First-principles data

Compound	System	Method	Remark	Energy of the segregated solute minus that of the solute on a substitutional site in bulk Mo [eV]
V at the bcc Mo Σ5 (210)[001] symmetric tilt GB	substitutional at the most compressed Mo site, one solute per 0.89 nm²	r²SCAN	this method missed its lab check	0.00